Computed values

Formula  Symmetry  System  Method  Remark  Result
SrZnSi  P63/mmc  r2SCAN structure  r²SCAN + SOC + Boltzmann transport with a constant relaxation time  the same calculation in r2SCAN missed its lab check on Hall coefficients for a constant mean free path; the mean Hall coefficient's sign depends on the scattering that is assumed; may not be converged; so anisotropic that a polycrystal's value can lie far from the mean  ordinary weak-field Hall coefficient at 295 K (negative if electron-like) (field along a) 29.6 ×10⁻¹⁰ m³/C; ordinary weak-field Hall coefficient at 295 K (negative if electron-like) (field along c) 87.1 ×10⁻¹⁰ m³/C; ordinary weak-field Hall coefficient at 295 K (negative if electron-like) (averaged over directions) 48.7 ×10⁻¹⁰ m³/C
amorphous HfO2 with 6.7 OH per nm²  -  reaction C3H9OSi* + H* → C3H10OSi at a full inhibitor layer of chlorotrimethylsilane (bound by SiMe3Cl + H* → SiC3H9* + HCl; 2.5 per nm²), 1.19 nm² cell  transition-state theory on ωB97M-V//r²SCAN+rVV10  r2SCAN+rVV10 missed its lab check on layers' densities and losses; one patch of a glass that a learned potential made  Arrhenius activation energy of the forward reaction (250 °C) 0.78 eV; log10 of the rate constant of the forward reaction in s⁻¹ (250 °C) 4.9; log10 of the reverse rate constant in s⁻¹ (250 °C) 12.9; Arrhenius activation energy of desorption of the gaseous product (250 °C) 1.45 eV; log10 of the rate constant of desorption of the gaseous product in s⁻¹ (250 °C) 4.4
gas-phase dissociative electron attachment e⁻ + Sn(NHMe)(NEtMe) → Sn(NEtMe) + NHMe⁻  -  -  r²SCAN-D4//ωB97X-D3(BJ)  not checked against measurements  thermochemical threshold energy at 0 K 2.46 eV
gaseous Ru(Me-amd)(CO)2⁺  -  singlet, cation of: dicarbonyl(N,N'-dimethylacetamidinato)ruthenium  ωB97X-D3(BJ)  a ground state's spin is unsure  Hirshfeld charge on the Ru atom 0.57 e; Hirshfeld charge on the N,N'-dimethylacetamidinato ligand 0.25 e; least positive Hirshfeld charge on one carbonyl ligand 0.08 e; most positive Hirshfeld charge on one carbonyl ligand 0.10 e
T-phase (P42/nmc) ZrO₂ (112) film with 8 layers of metal ions and vacuum on both sides  -  hkl in the 3.6 × 3.6 × 5.2 Å cell setting, NH-for-O substitution at 3 per 37 Å² on each face  one-shot HSE06 on r²SCAN+rVV10 orbitals and geometries  not checked against measurements; sensitive to the arrangement of H  change in ionisation energy from the bare film (from the bulk band edge, mean of both faces) -0.68 eV
gaseous ReF  -  name: rhenium monofluoride  ωB97X-D3(BJ)  a ground state's spin is unsure  Hirshfeld charge on the Re atom 0.21 e; Hirshfeld charge on the F atom -0.21 e; Hirshfeld spin population on the Re atom 3.85; Hirshfeld spin population on the F atom 0.15
polar Pca2₁ ZrO₂ containing Mn on 6.25% of cation sites together with compensating O-site vacancies on 3.12% of O sites  -  zero pressure, one Zr₃₀Mn₂O₆₂ SQS  r²SCAN+rVV10  -  mean static permittivity (at fixed strain) 24.7; static permittivity along the long axis a (at fixed strain) 21.0; static permittivity along b (at fixed strain) 25.5; static permittivity along the polar axis c (at fixed strain) 27.7
Si(100)-(2×1) with two H atoms per dimer, one at each end  -  O atom (in Cl2HMoO; bonded to Mo) of reacted MoO2Cl2 (split into Cl2HMoO (with H from the slab, on Si) and O (on Si)), 0.85 nm⁻² coverage  r²SCAN ΔSCF on r²SCAN+rVV10 geometries  not checked against measurements; other products may be lower; less sure, as electrons probably drifted into a level that the hole pulls down  core-level O 1s binding-energy shift (relative to O bonded to Mo in gaseous MoO2Cl2) -2.56 eV; final-state (screening) part of the O 1s shift (relative to O bonded to Mo in gaseous MoO2Cl2) -2.51 eV
bulk CuO crystal  P21/c  etch reaction CuO(s) + 2 Hhfac(g) → Cu(hfac)2(g) + H2O(g)  RPBE//r²SCAN+rVV10  only r2SCAN+rVV10 has a lab check's verdict; r2SCAN+rVV10 distorts this crystal's cell  overall reaction energy per atom removed -0.48 eV
gaseous MnH(CO)  -  name: carbonylhydridomanganese  ωB97M-V//ωB97X-D3(BJ)  not checked against measurements; spin-contaminated  vertical electron affinity 0.70 eV; adiabatic electron affinity 0.76 eV; anion vertical detachment energy 0.78 eV
β-Si3N4(0001) with 6.0 NH2 and 6.0 NH per nm²  -  band of the antisymmetric Si-C stretch of CH3 bonded to Si (mixed with the rock of CH3 bonded to Si; skeletal bend at Si bonded to two C, Cl and N; one mode per cell) at the reacting site after the step N-H* + SiMe3Cl → N-SiMe2Cl* + CH4, 1.5 nm² cell  PBEsol  the product may have lower forms  mean length of the stretching bonds 1.863 Å
amorphous multicomponent oxide with In, Ga and Zn cations in a mole ratio of 1:2:1  -  O atom (bonded to 3 In and 1 Zn; 2.91 Å from the defect) at an O vacancy holding one H (charge +1; as H on metal; the missing O was bonded to 1 In, 2 Ga and 1 Zn; nearest metals Ga at 1.8 Å, In at 2.0 Å, Ga at 2.5 Å, Zn at 2.6 Å and Ga at 3.7 Å)  r²SCAN  such values missed their lab check; a learned potential made the glass  quadrupole coupling C_Q of ¹⁷O -2.72 MHz; field-gradient asymmetry η 0.40
a-InGaZnO₄ (low density, 4.75 g/cc)  -  O atom (bonded to 3 Ga; 2.95 Å from the defect) at an O vacancy holding one H (charge -1; as H on metal; the missing O was bonded to 1 Ga and 2 Zn; nearest metals Ga at 1.8 Å, Zn at 2.3 Å, Zn at 2.7 Å, In at 3.1 Å and Ga at 3.8 Å)  r²SCAN  such values missed their lab check; a learned potential made the glass; metals trap two of the electrons, and in HSE06 such forms are almost never as stable as charge +1  quadrupole coupling C_Q of ¹⁷O 5.40 MHz; field-gradient asymmetry η 0.73
(110)-stacked superlattice of perovskite-structured SrTiO₃ and CaTiO₃  -  1 and 1 cation planes in turn, stress-free, space group P42mc, pseudocubic axes a ≤ b, single domain at 0 K and fixed strain  r²SCAN+rVV10 with PBEsol's Born charges and ε∞  this method missed its lab check; the cell is polar, so this may be a frozen ferroelectric's response; omits the quantum motion that keeps real SrTiO3 non-polar  mean static permittivity 115; static permittivity normal to the layers 151; static permittivity along a 151; static permittivity along b 151; static permittivity along c 42.3
the reaction SiClF* → SiCl* + F* on Si-terminated hexagonal MoSi2(10-11)  -  -  harmonic transition-state theory on r²SCAN+rVV10//rev-vdW-DF2  the same calculation in rev-vdW-DF2 missed its lab check on barriers  log10 of the forward rate constant in s⁻¹ (200 °C) 8.3; log10 of the forward rate constant in s⁻¹ (300 °C) 9.0; log10 of the forward rate constant in s⁻¹ (400 °C) 9.5; log10 of the backward rate constant in s⁻¹ (300 °C, per site at unit coverages) 8.3
reaction Ir(EtCp)(chd)(g) + 35/2 H2(g) → Ir(s) + 13 CH4(g)  -  chd: 1,3-cyclohexadiene  optB88-vdW//rev-vdW-DF2  this method missed its lab check, putting depositions too far uphill  electronic reaction energy -14.19 eV; reaction free energy with each gas at 1 bar (200 °C) -9.40 eV; reaction free energy with each gas at 1 bar (300 °C) -8.92 eV; reaction free energy with each gas at 1 bar (400 °C) -8.39 eV